InNb5 [P4/mmm, #123] / r2SCAN / mean Bader charge on niobium atoms: 0.12 e / mean Bader charge on indium atoms: -0.60 e